formula, symmetry, system, method, remark, result
2H-MoS2, -, "Y at the Mo position, chemical potentials referenced to the elemental phases", rev-vdW-DF2 with HSE06 band edges, not checked against measurements, defect formation energy at mid-gap 0.23 eV; q minimizing the formation energy E_f(q) at EF = Eg/2 above the VBM -1 e
cubic ZnSe, -, "Au at the Zn position, chemical potentials referenced to the elemental phases", r2SCAN with HSE06 band edges, not checked against measurements, defect formation energy at mid-gap 2.41 eV; q minimizing the formation energy E_f(q) at EF = Eg/2 above the VBM -1 e
zinc-blende BP, F-43m, "C at the P position, chemical potentials referenced to the elemental phases", rev-vdW-DF2 with HSE06 band edges, not checked against measurements, defect formation energy at mid-gap 1.81 eV; q minimizing the formation energy E_f(q) at EF = Eg/2 above the VBM -1 e
alpha-SnO, P4/nmm, "Sr on Sn's site, with the pure elements as reservoirs", hybrid DFT (HSE06), an unsure finite-size correction; not checked against measurements, "defect formation energy at mid-gap -3.07 eV; q minimizing the formation energy E_f(q) at EF = Eg/2 above the VBM 0.00 e; formation energy (charge 0, Fermi level at VBM) -3.07 eV"
zinc-blende GeSi, F-43m, "Ce at the Si position, chemical potentials referenced to the elemental phases", r2SCAN with HSE06 band edges, not converged with the cell's size; not checked against measurements, defect formation energy at mid-gap 1.98 eV; q minimizing the formation energy E_f(q) at EF = Eg/2 above the VBM 1 e
4H-SiC, -, "interstitial Mn atom, chemical potentials referenced to the elemental phases", r2SCAN with HSE06 band edges, a lower state may be missing; not checked against measurements, defect formation energy at mid-gap 5.00 eV; q minimizing the formation energy E_f(q) at EF = Eg/2 above the VBM 1 e
GeSi3, P-4m2, "Rh at the Ge position, ordered alloy, chemical potentials referenced to the elemental phases", hybrid DFT (HSE06), a hybrid suits this metal reservoir poorly; not checked against measurements, "defect formation energy at mid-gap 0.36 eV; q minimizing the formation energy E_f(q) at EF = Eg/2 above the VBM 0.00 e; formation energy (charge +1, Fermi level at VBM) -0.07 eV; formation energy (charge 0, Fermi level at VBM) 0.36 eV; formation energy (charge -1, Fermi level at VBM) 1.07 eV"
B-Nb2O5, -, "Al at the Nb position, chemical potentials referenced to the elemental phases", hybrid DFT (HSE06), a hybrid suits this metal reservoir poorly; not checked against measurements, "defect formation energy at mid-gap 2.87 eV; q minimizing the formation energy E_f(q) at EF = Eg/2 above the VBM -2 e; formation energy (charge 0, Fermi level at VBM) 4.53 eV; formation energy (charge -2, Fermi level at VBM) 7.04 eV"